RbNa2As in Pmmn was studied in r²SCAN, where its mean electron mass equals 0.12 electron masses. Bi₃S₆Sc in #11 was studied in HSE06, where its mean electron mass equals 0.43 electron masses. Within SG4, Be₇C₄Mg in #215 is found to have a mean electron mass of 0.29 electron masses. ZrTi2Pt3Si3 in P3m1 was studied in r²SCAN, where its mean electron mass equals 0.51 electron masses. Ga₂SeSi in #122 was studied in GLLB-SC, where its mean electron mass equals 0.20 electron masses. Bi₃O₆Sc in #14 was studied in GGA-PBEsol, where its mean electron mass equals 0.53 electron masses. CuK₄RbSb₂ in #166 was studied in SCAN+rVV10, where its mean electron mass equals 0.21 electron masses. Within r2SCAN+D3(BJ), a sheet of C₂CuF₆O₆S₂ in #2 (number of layers: 1) (remark: doubtful) is found to have a mean electron mass of 3.60 electron masses. Bi₂PbS₄ in #166 was studied in HISS+SOC, where its mean electron mass equals 0.24 electron masses. Within HISS+SOC, F₆K₃La in #12 is found to have a mean electron mass of 0.62 electron masses. Within rMS-RPBEl, ordered Hf₀.₅ZrTi₀.₅S₃O in #5 (remark: doubtful) is found to have a mean electron mass of 4.40 electron masses. Ga4NAs2Sb in I-42m was studied in r2SCAN+D3(BJ)-ATM, where its mean electron mass equals 0.06 electron masses. Within r2SCAN+D3(BJ), a sheet of CuO₄S in #11 (2 layers thick) (remark: not the ground state; doubtful) is found to have a mean electron mass of 3.83 electron masses. Within TASK, a sheet of HfSe₄Te in #12 (number of layers: 1) (remark: doubtful) is found to have a mean electron mass of 0.20 electron masses. Within WC, ordered Cs₀.₄Na₀.₄Li₀.₂Br in #12 is found to have a mean electron mass of 0.35 electron masses. Within rVV10, GeInS₃ in #12 is found to have a mean electron mass of 0.30 electron masses.